Crystal	Space group	Functional	Remark	Enthalpy of formation [eV atom⁻¹]
orthorhombic Hg2SSe	Amm2	LDA	doubtful: it includes the strain energy of another functional's geometry	-0.10
WMoTe4	P-6m2	PBE+D3(BJ)	-	-0.17
tetragonal SrBaHf2O6	P4/mmm	LDA	doubtful: it includes the strain energy of another functional's geometry	-3.69
monoclinic La3LuO6	Cm	GGA-PBE	doubtful: it includes the strain energy of another functional's geometry	-3.30